Simulation summary

a-In-Ga-O (cation ratio In:Ga = 2:1), O atom (bonded to 1 In and 2 Ga at 1.93 to 2.05 Å), undefected host, quenched structure no. 2; r²SCAN (remark: such values missed their lab check; a learned potential made the glass); ¹⁷O C_Q 5.77 MHz; electric field gradient asymmetry parameter 0.20